Simulation summary

With r²SCAN+rVV10, we obtain for the reaction O-H* + Ti(NMe2)4 → O-Ti(NMe2)3* + HNMe2 (first ligand exchange) on Si(111), with one OH on each top Si atom (1.15 nm² cell) (remark: the saddle may be that of another motion) a zero-point correction to the activation barrier (from an intermediate) of 0.01 eV and a ΔZPE‡ relative to the separated reactants of -0.03 eV.
Calculations on CH3O adsorbed on Ir(211) with a precoverage of 9.1 CO nm⁻² (1.09 nm² cell) with RPBE//rev-vdW-DF2 (remark: the same calculation in rev-vdW-DF2 missed its lab check on clean surfaces) yield a reaction energy to form it from the gases CH4, H2O and H2 of 2.72 eV and a weakening of adsorption relative to the clean surface (positive if weaker) of 1.74 eV.
Calculations on a C atom (in C2F3O2; bonded to 2 O and C) of reacted CF3COOH (split into C2F3O2 (on Zr) and H (on O)) on clean monoclinic ZrO2(-111) surface (coverage 0.75 per nm²) with r²SCAN+rVV10 (remark: other products may be lower) yield a minimum bond distance r_min(C–O) of 1.24 Å, a longest C–O bond length of 1.26 Å, a bond length d(C-C) of 1.55 Å and a height above the topmost non-hydrogen atom of the adsorbate-free surface of 1.3 Å.
With ωB97X-D3(BJ), we obtain for the gas-phase ligand exchange BCl(CH3)2 + Al(CH3)3 → B(CH3)3 + Al(CH3)2Cl a Δ_rS(298 K, 1 bar) of -5.7 J/(mol K) and a reaction zero-point energy change ΔE_ZPE of 3.6 kJ mol⁻¹.
With ωB97X-D3(BJ), we obtain for the gas-phase protolysis Ru(OH)F4 + H2O → Ru(OH)2F3 + HF a bond length r(Ru–F) (reactant 1, reacting bond) of 1.84 Å, a first-reactant Mayer bond order for the Ru–F bond that undergoes reaction of 0.88, a Hirshfeld atomic charge on ruthenium in reactant 1 of 0.99 e, a length of the reacting H–O bond in the second reactant of 0.96 Å and a Mayer bond order of the reacting H-O bond in the second reactant of 1.00.
With PBE0-D3(BJ)/SMD//B3LYP-D4, we obtain for Si(OH)F2-OSi(OH)3 + NH4⁺/F⁻ (aqueous Si–O cleavage, SiO2 cluster model) (3 further explicit waters, etchant at 1 mol/L, its parts already together, an alternative to the lowest path found, associative path) (remark: this method missed its lab check) an effective activation Gibbs energy at 25 °C (maximum rise above the lowest preceding minimum, reactants included) of 68.5 kJ mol⁻¹.
With r²SCAN, we obtain for an O atom (bonded to 2 In and 1 Ga; 3.62 Å from the defect) at an O vacancy holding one H (charge -1; as H on metal; the missing O was bonded to 2 In and 2 Zn; nearest metals In at 1.7 Å, In at 2.1 Å, Zn at 2.3 Å, Zn at 2.3 Å and In at 3.2 Å) in amorphous In-Ga-Zn oxide (In:Ga:Zn = 4:2:3) (remark: such values missed their lab check; a learned potential made the glass; metals trap two of the electrons, and in HSE06 such forms are almost never as stable as charge +1) a ¹⁷O quadrupolar coupling constant C_Q of -3.51 MHz and a η (EFG) of 0.64.
Calculations on gallium incorporated on the phosphorus sublattice (Ga_P) in zinc blende indium monophosphide (No. 216) (charge -1, spin 1/2, about C1 symmetry, nucleus: In with 1 Ga at 2.53 Å and 3 P at 2.57 to 2.61 Å, 2.53 Å from the atom with the most spin) with r²SCAN on HSE06 geometries (remark: the isotropic part lacks core polarization; in a test radical the isotropic part was over 25% off the all-electron value) yield an indium-115 isotropic HFC constant of 75.4 MHz and a ¹¹⁵In anisotropic HF coupling A_aniso (A∥ = A_iso + 2A_aniso) of 13.7 MHz.
With TASK, we obtain for Hf on Si's site near the interface of HfO2 on Si(001) (8.1 Å into the Si from interface 2, the lower (001) face of Si against HfO2, at a site bonded to 4 Si) (remark: one site in one model; one charge is only metastable; includes a wider rearrangement of the stack; its depth differs with its charge) an ε(+2/+1) − E_VBM, Si of -0.21 eV, an ε(+2/0) − E_VBM, Si of -0.42 eV and an ε(+1/0) − E_VBM, Si of -0.63 eV.
Calculations on a regular Al–O bond near the a-Al2O3/monolayer MoS2 interface (2.1 Å into the amorphous Al2O3 from interface 1, total charge 0, reaction: Al-O + H2 → Al-H + H-O) with HSE06+D3(BJ) (remark: one path at one site in one model; may include a change elsewhere in the stack; not checked against measurements) yield an activation barrier in the forward direction of 1.62 eV.
With HSE06 ΔSCF, we obtain for an O atom (bonded to 1 H at 0.98 Å and 2 Al at 1.82 to 1.91 Å; bonded to the added H; 1.8 Å into the amorphous Al2O3 from the interface) at an O vacancy with added 2 H (charge +4; 1.6 Å into the amorphous Al2O3 from the interface) in a stack of amorphous Al2O3 film on amorphous InGaZn4O7 (remark: atoms' shifts narrowly missed their lab check; one small model of the interface; includes a wider rearrangement of the stack; atoms move off their sites; the passivant doesn't stay bonded at the defect) a core-level shift (CLS) of O 1s from its mean binding energy inside the pristine (defect-free) amorphous Al2O3 of 3.26 eV.
Calculations on the reaction Hf* + 4 F* + H2O(g) → Hf vacancy + HfF3(OH)(g) + HF(g) at a top Hf atom (originally bonded to 6 F; already out on the surface, 6.3 Å from its lattice site) on fluorinated monoclinic HfO2(-111), with 18.3 F per nm² (in a rebuilt form of the surface, 1.31 nm² cell) with HSE06-D3(BJ)//r²SCAN+rVV10 (remark: r2SCAN+rVV10 missed its lab check on which materials etch; the surface has many rebuilt forms, and lower ones may exist; the surface is metastable, as it has a lower form) yield a ΔE_rxn per atom removed (overall reaction) of 2.91 eV.